At the MS1 level, a slab model of the (110) surface of MoRu3Si2 (molybdenum ruthenium silicide) (thickness ≈ 8 Å, indices referred to the ordered cell) shows a density of states N(E) averaged over approximately EF ± 0.2 eV of 0.489 states/eV per atom.
According to rVV10, HfTa2Se6 (hafnium tantalum selenide) [C2/m, No. 12] has a formation energy per atom of -0.89 eV per atom.
At the HSE06 hybrid DFT level, the Va_{Sn}^0 defect in Sr6SiSn2 [P31m, No. 157] (27-site supercell) shows a calculated energy of the lowest unoccupied state relative to the highest occupied state of 0.000 eV, a total magnetic moment per cell of 2 μB and a maximum local spin moment of 0.073 μB.
At the DFT (PBEsol) level, the Va_{Ge}^0 defect in Sn2Ge3SiN8 [R3m, No. 160] (28-site supercell) shows a total magnetic moment per cell of 3.992 μB and a maximum local spin moment of 0.593 μB.
At the DFT (PBEsol) level, the (001) face of Co2Cu2Al intermetallic [I4/mmm, No. 139] (21.3 Å slab) shows a density of states N(E) averaged over approximately EF ± 0.2 eV of 1.105 states/eV per atom, a spin polarization near the Fermi level of -65.04 %, a maximum local spin moment of 0.777 μB, a magnetocrystalline anisotropy energy (positive for an easy axis) of -0.110 meV/atom, an E_MCA/A of the film (> 0 for easy axis) of -3.358 mJ/m² and a μ_orb of the most magnetic element of 0.025 μB.
At the HSE06 hybrid DFT level, the (010) face of BaRh2In5 intermetallic [Immm, No. 71] (15.6 Å slab) shows a calculated VBM–CBM gap of 0.00 eV.
At the DFT (PBEsol) level, the (001) face of RuSeTe [P21/c, No. 14] (12.3 Å slab) (remark: doubtful: this method may have relaxed the cell to another structure than the given one) shows an electron affinity of 4.44 eV.
At the HSE06 hybrid DFT level, normal spinel MgGa2O4 shows a cell volume per atom of 10.4 Å³/atom.
At the r2SCAN meta-GGA level, a slab model of the (10-10) surface of PrCd2 intermetallic (film thickness ~9 Å) shows a density of states N(E) averaged over approximately EF ± 0.2 eV of 1.192 states/eV per atom, a spin polarization near the Fermi level of 41.09 % and a maximum local spin moment of 2.592 μB.
At the OFR2 level, Mg8Si3GeO16 [Pm] shows a harmonic mean of the directional hole effective masses of 2.187 m₀.
At the r2SCAN meta-GGA level, the (100) face of Y2MnAsO8 [I-4m2, No. 119] (3.5 Å slab) shows a maximum local spin moment of 1.542 μB.
According to vdW-DF-cx, the (101) face of Zr3Fe2Rh intermetallic [P4/mmm, No. 123] (12.0 Å slab) has an electron work function of 3.15 eV.